| Crystal | Space group | Case | Functional | Remark | Formation energy from the elements [eV per atom] |
|---|---|---|---|---|---|
| tetragonal PoCl₂ | P4/mmm | starting symmetry: Pmmm | PBEsol+SOC | doubtful: it relaxed to a cell whose proportions differ from the given one's by over 8% | -0.47 |